Computed values

ordered FrBr0.4I0.6(110) (C2/m), thickness t = 20.3 Å by r2SCAN+rVV10 (remark: doubtful: it includes the strain energy of another functional's geometry) -> surface formation energy 0.24 J/m²
Mo4BSi(101) (P4/mcc), thickness t = 7.4 Å by r2SCAN meta-GGA -> surface formation energy 2.68 J/m²
Ge4C(110) (C2/m), thickness t = 7.2 Å by PET-OMat-S (machine-learned potential) -> surface formation energy 0.77 J/m²
EuCuOSe(100) (P4/nmm), thickness t = 5.9 Å by BEEF-vdW (remark: doubtful: it includes the strain energy of another functional's geometry) -> surface formation energy 0.69 J/m²
InGa2P3(100) (C2), thickness t = 11.8 Å by r2SCAN meta-GGA -> surface formation energy 0.81 J/m²
ordered Hg0.4Zn0.6S0.4Te0.6(010) (Imm2), thickness t = 4.2 Å by r2SCAN meta-GGA -> surface formation energy 0.20 J/m²
ordered AlP0.8Sb0.2(010) (Cm), thickness t = 4.0 Å by PET-OMat-S (machine-learned potential) -> surface formation energy 0.60 J/m²
Zr2VSi2(100) (P4/mbm), thickness t = 6.6 Å by DFT (PBEsol) -> surface formation energy 2.60 J/m²
Zr3CoGe2(100) (Pnma), thickness t = 16.0 Å by HSE06 hybrid DFT (remark: doubtful: it includes the strain energy of another functional's geometry) -> surface formation energy 1.81 J/m²
ordered Rb0.4Na0.6Br(010) (C2/m), thickness t = 6.7 Å by DFT (PBEsol) -> surface formation energy 0.25 J/m²
GaPbIO6(11-20) (P312), thickness t = 5.2 Å by MACE-MPA-0 (machine-learned potential) -> surface formation energy 0.64 J/m²
Ru3GeSi2 (P4/mmm), (110) surface, 8.3 Å film by r2SCAN+rVV10 (remark: doubtful: it includes the strain energy of another functional's geometry) -> surface formation energy 1.85 J/m²
Y4RuCu2Zn (R-3m), (11-20) surface, 12.2 Å film by MACE-MPA-0 (machine-learned potential) -> surface formation energy 0.99 J/m²
Pt4Sn (I4/m), (100) surface, 9.4 Å film by r2SCAN meta-GGA -> surface formation energy 1.48 J/m²
Pd3Ag2Sn(001) (P2/m), thickness t = 13.9 Å by r2SCAN meta-GGA -> surface formation energy 0.99 J/m²
AgCu(100) (P4/nmm), thickness t = 8.5 Å by vdW-DF-C09 (remark: doubtful: it includes the strain energy of another functional's geometry) -> surface formation energy 1.81 J/m²
Pt8Sn(001) (I4/mmm), thickness t = 5.9 Å by DFT (PBEsol) -> surface formation energy 1.98 J/m²
ordered Ge2.5Si1.5C(010) (Imm2), thickness t = 5.4 Å by DFT-LDA (remark: doubtful: it includes the strain energy of another functional's geometry) -> surface formation energy 1.03 J/m²
PtNi3(10-10) (R-3m), thickness t = 4.5 Å by BEEF-vdW (remark: doubtful: it includes the strain energy of another functional's geometry) -> surface formation energy 1.91 J/m²
Ca2MgRh3(10-10) (P63/mmc), thickness t = 9.5 Å by MACE-MPA-0 (machine-learned potential) -> surface formation energy 1.04 J/m²
Ag8Al(100) (I4/mmm), thickness t = 4.3 Å by DFT (PBEsol) -> surface formation energy 1.20 J/m²
Sc2RuIn(110) (P4/mmm), thickness t = 4.6 Å by DFT (PBEsol) -> surface formation energy 1.49 J/m²
ordered Cd0.2Zn0.8S0.4Te0.6(11-20) (R3m), thickness t = 4.2 Å by PET-OMAD-S (machine-learned potential) -> surface formation energy 0.25 J/m²
LaRhIn2(001) (Cmcm), thickness t = 11.9 Å by r2SCAN meta-GGA -> surface formation energy 1.17 J/m²